Simulation summary

SiF4 adsorbed on bare Cu(100), coverage 0.99 per nm², intact
functional: r2SCAN+rVV10
minimum non-bonding separation of adsorbate F from surface Cu: 2.96 Å
largest Δd(Si-F) on adsorption: 0.004 Å